Simulation summary

r²SCAN, under hydrostatic pressure predicts that RbBaTiTaO6 (R3m) has a bulk modulus from hydrostatic compression of 114 GPa.